compound; symmetry; functional; remark; result
BeAuVO4; I-4; DFT-PBEsol; doubtful; hole effective mass (harmonic mean over directions) 1.954 m_e
PbCdSe2; Pmc21; DFT-PBEsol; -; hole effective mass (harmonic mean over directions) 0.553 m_e
SrCd5O6; C2/m; DFT-PBEsol; doubtful; hole effective mass (harmonic mean over directions) 0.927 m_e
Rb2NaKH4; Cmmm; DFT-PBEsol; doubtful; hole effective mass (harmonic mean over directions) 0.943 m_e
Y3BiS4Se2; Pm; MGGAC; doubtful; hole effective mass (harmonic mean over directions) 1.991 m_e
Al6N5P; P31m; r2SCAN+rVV10; doubtful; hole effective mass (harmonic mean over directions) 0.859 m_e
Ag2PbSnCl6; R3; DFT-r2SCAN; doubtful; hole effective mass (harmonic mean over directions) 1.637 m_e
MgCd2Zn5Te8; P3m1; DFT-PBEsol; doubtful: two programs disagree under PBEsol; hole effective mass (harmonic mean over directions) 0.259 m_e
SrZnO2; R-3m; DFT-PBEsol; -; "hole effective mass (harmonic mean over directions) 1.326 m_e; G_Hill 13.99 GPa; E_VRH 39.17 GPa; second-order elastic constant C11 84.56 GPa; second-order elastic constant C12 35.99 GPa"
Cs2HgSnS4; C2; DFT-PBEsol; doubtful: two programs disagree under PBEsol; hole effective mass (harmonic mean over directions) 1.874 m_e
Cs3RbNa2As2; P3m1; DFT-r2SCAN; doubtful; hole effective mass (harmonic mean over directions) 2.536 m_e
zinc cyanamide (ZnCN2); R-3m; PBEsol+U; doubtful; hole effective mass (harmonic mean over directions) 0.921 m_e
AlSbSiS; P3m1; rev-vdW-DF2; doubtful; hole effective mass (harmonic mean over directions) 0.213 m_e
Rb2HfF4Cl2; C2/m; DFT-PBEsol; doubtful: two programs disagree under PBEsol; hole effective mass (harmonic mean over directions) 4.625 m_e
HfSi2S6; P-31m; DFT (LDA); -; hole effective mass (harmonic mean over directions) 0.736 m_e
Li2LaInTe4; P2/m; r2SCAN+D3(BJ); -; hole effective mass (harmonic mean over directions) 0.503 m_e
SnHfO3; R-3c; DFT-r2SCAN; -; "hole effective mass (harmonic mean over directions) 0.578 m_e; relative energy E_rel (reference: R3m structure) 105.4 meV atom⁻¹"
Zn2Cd5Te7; Imm2; DFT-r2SCAN; -; "hole effective mass (harmonic mean over directions) 0.240 m_e; G_Hill 16.46 GPa; E_VRH 43.74 GPa; maximum phonon frequency at Γ (simulation cell) 180.9 cm⁻¹; VRH Poisson's ratio 0.329; polycrystalline P-wave velocity 3.374 km s⁻¹"
Cd2Zn4S3Se3; P3m1; DFT-r2SCAN; -; hole effective mass (harmonic mean over directions) 0.434 m_e
KMg2Cd2As3; R-3m; mBEEF; -; hole effective mass (harmonic mean over directions) 0.105 m_e
Pb4CdTe5; I4/m; DFT-r2SCAN; doubtful: the gap is so narrow that the bands may be inverted; hole effective mass (harmonic mean over directions) 0.215 m_e
BaGa2B2O7; R32; DFT-PBEsol; doubtful; hole effective mass (harmonic mean over directions) 8.291 m_e
K2Ag2ThS4; C2/m; DFT-PBEsol; doubtful; hole effective mass (harmonic mean over directions) 0.802 m_e
La2ScAlO6; R-3; DFT-r2SCAN; doubtful; hole effective mass (harmonic mean over directions) 1.068 m_e
MgZnCdSSe2; Cc; DFT-PBEsol; -; "hole effective mass (harmonic mean over directions) 0.399 m_e; G_Hill 19.13 GPa; E_VRH 51.65 GPa; maximum phonon frequency at Γ (simulation cell) 339.1 cm⁻¹; formation energy referenced to the Cmc21 phases of MgCd2SSe2 and MgZn2SSe2 0.532 meV atom⁻¹; VRH Poisson's ratio 0.350"
LiSeAsS; Pm; rev-vdW-DF2; -; "hole effective mass (harmonic mean over directions) 0.328 m_e; G_Hill 21.30 GPa; E_VRH 52.81 GPa; VRH Poisson's ratio 0.240; polycrystalline P-wave velocity 4.021 km s⁻¹"
Cd2SbAsS4Br2; Cm; EV93; -; hole effective mass (harmonic mean over directions) 1.172 m_e
Fr4ClBr3; Pm-3m; DFT-PBEsol; doubtful; hole effective mass (harmonic mean over directions) 1.345 m_e
SnBeSeTe; P63mc; DFT-PBEsol; doubtful: the gap is so narrow that the bands may be inverted; hole effective mass (harmonic mean over directions) 0.331 m_e
PbCd4Se5; Imm2; PBEsol+D3(BJ); -; hole effective mass (harmonic mean over directions) 2.925 m_e
Pb2Cd2S3Se; R-3m; LAK; -; hole effective mass (harmonic mean over directions) 0.562 m_e
Mg2PbO4; Fd-3m; DFT-PBEsol; doubtful: two programs disagree under PBEsol; hole effective mass (harmonic mean over directions) 0.407 m_e